Simulation summary

BaLa3Te4 [R-3m, rhombohedral] by r2SCAN+rVV10, from the optical spectrum => Drude plasma frequency 3.47 eV
Hf3N2Ta [Cmcm, orthorhombic] by r2SCAN, from the optical spectrum => Drude plasma frequency 4.25 eV
LaInO [P4/nmm] by r2SCAN, from the optical spectrum => Drude plasma frequency 4.39 eV
BiTeTi3 [P4/nmm, tetragonal], wavelength: 633, thickness: 10 by r2SCAN, from the optical spectrum => Drude plasma frequency 1.80 eV
Ge2Y [Cmmm, orthorhombic] by r2SCAN, from the optical spectrum => Drude plasma frequency 3.67 eV
Sc2Si [Pnma, orthorhombic] by r2SCAN, from the optical spectrum => Drude plasma frequency 1.80 eV
Fe2Ge3Mn [Cmmm, orthorhombic] by r2SCAN, from the optical spectrum => Drude plasma frequency 2.98 eV
Hg8In [C2/m, monoclinic] by r2SCAN, from the optical spectrum => Drude plasma frequency 6.75 eV
SbSn5Te4 [I4/m, tetragonal], wavelength: 633, thickness: 10 by r2SCAN+rVV10, from the optical spectrum => Drude plasma frequency 3.94 eV
OSc2 [I4_1/amd, tetragonal] by r2SCAN, from the optical spectrum => Drude plasma frequency 2.60 eV
CoHf6N4 [Cmcm] by r2SCAN, from the optical spectrum => Drude plasma frequency 3.39 eV
Ta4Tc [I4/m] by r2SCAN, from the optical spectrum => Drude plasma frequency 5.84 eV
Zr2NbGe2 [P4/mbm] by r2SCAN, from the optical spectrum => Drude plasma frequency 3.49 eV
Bi4Sr3Zn2 [C2/m, monoclinic] by r2SCAN, from the optical spectrum => Drude plasma frequency 1.98 eV
In2S6Ta3 [P-62m, hexagonal] by r2SCAN, from the optical spectrum => Drude plasma frequency 2.32 eV
Au3Te4Ti [P-43m, cubic] by r2SCAN, from the optical spectrum => Drude plasma frequency 2.56 eV
AlNi3O6 [P-3m1, trigonal] by r2SCAN, from the optical spectrum => Drude plasma frequency 0.75 eV
C5Ti4W [I4/m, tetragonal] by r2SCAN, from the optical spectrum => Drude plasma frequency 4.81 eV
Ruddlesden–Popper O10Sr4V3 by r2SCAN, from the optical spectrum => Drude plasma frequency 2.49 eV
Ba4Ga5Zn3 [P-6m2, hexagonal] by r2SCAN, from the optical spectrum => Drude plasma frequency 3.08 eV
AsMn3 [Cmcm, orthorhombic] by r2SCAN, from the optical spectrum => Drude plasma frequency 2.23 eV
Bi2SnSr2 [Immm, orthorhombic] by r2SCAN+rVV10, from the optical spectrum => Drude plasma frequency 4.03 eV
Ge4HoRh6 [P-6m2, hexagonal] by r2SCAN, from the optical spectrum => Drude plasma frequency 3.15 eV
C6La2Y [C2/m, monoclinic] by r2SCAN, from the optical spectrum => Drude plasma frequency 5.75 eV